Al$_2$Ru(10$\bar{1}$0) surface in #164, slab thickness = 14.8 Å; DFT-PBEsol (remark: doubtful); D(E) averaged from about 0.2 eV below to about 0.2 eV above E$_F$: 0.584 states/eV per atom
CoNiSi4 in R-3m, (11-20) surface, 5.7 Å film; DFT-PBE; D(E) averaged from about 0.2 eV below to about 0.2 eV above E$_F$: 0.579 states/eV per atom
MnP-type IrSi in Pnma; DFT-PBE; D(E) averaged from about 0.2 eV below to about 0.2 eV above E$_F$: 0.401 states/eV per atom
MgZn, (100) film, about 8 Å thick ({11-20} on the underlying hexagonal axes); DFT-PBEsol; D(E) averaged from about 0.2 eV below to about 0.2 eV above E$_F$: 0.402 states/eV per atom
Bi$_2$Au(111) surface in #225, slab thickness = 8.2 Å; DFT-PBEsol; D(E) averaged from about 0.2 eV below to about 0.2 eV above E$_F$: 0.444 states/eV per atom
rutile ruthenium oxide(100) surface, slab thickness = 11.2 Å; DFT-PBE; D(E) averaged from about 0.2 eV below to about 0.2 eV above E$_F$: 0.579 states/eV per atom
MoHfN$_2$ in #187; DFT-PBE; D(E) averaged from about 0.2 eV below to about 0.2 eV above E$_F$: 0.273 states/eV per atom; mean magnitude of the group velocity on the Fermi surface: 2.280 10⁵ m/s
CuAl(10$\bar{1}$0) surface in #166, slab thickness = 4.8 Å; DFT-PBE; D(E) averaged from about 0.2 eV below to about 0.2 eV above E$_F$: 0.474 states/eV per atom
Li2Sn5 in P4/mbm, (100) surface, 5.1 Å film; PBE+D3(BJ); D(E) averaged from about 0.2 eV below to about 0.2 eV above E$_F$: 0.428 states/eV per atom
WGeSn(100) surface in #12, slab thickness = 4.3 Å; DFT-PBEsol; D(E) averaged from about 0.2 eV below to about 0.2 eV above E$_F$: 1.267 states/eV per atom
GaRuZrMg in #216; DFT-PBE; D(E) averaged from about 0.2 eV below to about 0.2 eV above E$_F$: 0.618 states/eV per atom; mean magnitude of the group velocity on the Fermi surface: 4.369 10⁵ m/s
WC-type tantalum mononitride; DFT-r2SCAN; D(E) averaged from about 0.2 eV below to about 0.2 eV above E$_F$: 0.029 states/eV per atom
InAu$_3$ in #59; DFT-PBE; D(E) averaged from about 0.2 eV below to about 0.2 eV above E$_F$: 0.296 states/eV per atom
Cu$_5$Ni$_2$(100) surface in #12, slab thickness = 11.9 Å; DFT-PBE (remark: doubtful); D(E) averaged from about 0.2 eV below to about 0.2 eV above E$_F$: 0.676 states/eV per atom
CuZn3 in P63/mmc; DFT-PBE; D(E) averaged from about 0.2 eV below to about 0.2 eV above E$_F$: 0.216 states/eV per atom
β-tin Si in I41/amd, (001) surface, 16.5 Å film; SCC-DFTB (tight binding); D(E) averaged from about 0.2 eV below to about 0.2 eV above E$_F$: 0.410 states/eV per atom
Al$_3$CuNi in #156; DFT-PBEsol; D(E) averaged from about 0.2 eV below to about 0.2 eV above E$_F$: 0.198 states/eV per atom; modulus of rigidity (Hill average): 87.40 GPa; E$_{VRH}$: 214.0 GPa; c$_{11}$: 237.2 GPa; c$_{12}$: 81.04 GPa; c$_{13}$: 59.01 GPa
ZnHg$_2$Be(001) surface in #4, slab thickness = 18.8 Å; PBE+D3(BJ); D(E) averaged from about 0.2 eV below to about 0.2 eV above E$_F$: 0.302 states/eV per atom
CrSi in P213, (001) surface, 9.1 Å film; DFT-PBE (remark: doubtful); D(E) averaged from about 0.2 eV below to about 0.2 eV above E$_F$: 1.000 states/eV per atom
MnFeNi2 in I-4m2, (100) surface, 7.1 Å film; DFT-r2SCAN; D(E) averaged from about 0.2 eV below to about 0.2 eV above E$_F$: 0.700 states/eV per atom; largest atomic spin magnetic moment: 4.089 μB
CuCoGeSi in #31; DFT-PBE; D(E) averaged from about 0.2 eV below to about 0.2 eV above E$_F$: 0.369 states/eV per atom
FeSi-type SnRh(001) surface, slab thickness = 5.1 Å; DFT-PBEsol; D(E) averaged from about 0.2 eV below to about 0.2 eV above E$_F$: 0.544 states/eV per atom
TaNb2CN2 in Immm; rev-vdW-DF2; D(E) averaged from about 0.2 eV below to about 0.2 eV above E$_F$: 0.436 states/eV per atom
FeNi2 in I4/mmm, (110) surface, 7.1 Å film; AM05; D(E) averaged from about 0.2 eV below to about 0.2 eV above E$_F$: 1.119 states/eV per atom; largest atomic spin magnetic moment: 3.016 μB
CoPtFeMn(110) surface in #99, slab thickness = 6.1 Å; DFT-PBE; D(E) averaged from about 0.2 eV below to about 0.2 eV above E$_F$: 0.636 states/eV per atom; spin polarization near the Fermi level: -40.43 %; largest atomic spin magnetic moment: 3.809 μB
NiRuGe$_2$ in #123; DFT-PBEsol; D(E) averaged from about 0.2 eV below to about 0.2 eV above E$_F$: 0.501 states/eV per atom; mean magnitude of the group velocity on the Fermi surface: 4.255 10⁵ m/s; modulus of rigidity (Hill average): 46.65 GPa; E$_{VRH}$: 129.5 GPa; c$_{11}$: 282.6 GPa; c$_{12}$: 142.7 GPa
ordered CaSn$_{0.5}$Ge$_{0.5}$ in #38; DFT (LDA); D(E) averaged from about 0.2 eV below to about 0.2 eV above E$_F$: 0.498 states/eV per atom; mean magnitude of the group velocity on the Fermi surface: 3.931 10⁵ m/s
NbSi2, (0001) film, about 9 Å thick, with Mo for the outermost Nb; DFT-PBE; D(E) averaged from about 0.2 eV below to about 0.2 eV above E$_F$: 0.642 states/eV per atom
manganese(II) selenide(10$\bar{1}$0) surface in #194, slab thickness = 9.8 Å; DFT (LDA) (remark: not the ground state); D(E) averaged from about 0.2 eV below to about 0.2 eV above E$_F$: 0.872 states/eV per atom; spin polarization near the Fermi level: -6.95 %; largest atomic spin magnetic moment: 3.611 μB
Ni in Fm-3m, (111) surface, 10.0 Å film; AM05; D(E) averaged from about 0.2 eV below to about 0.2 eV above E$_F$: 1.756 states/eV per atom; spin polarization near the Fermi level: -80.20 %; largest atomic spin magnetic moment: 0.649 μB
NiRu(11$\bar{2}$0) surface in #166, slab thickness = 9.1 Å; DFT-r2SCAN; D(E) averaged from about 0.2 eV below to about 0.2 eV above E$_F$: 1.639 states/eV per atom
PdFeZrSi$_2$ in #119; DFT-PBEsol; D(E) averaged from about 0.2 eV below to about 0.2 eV above E$_F$: 0.575 states/eV per atom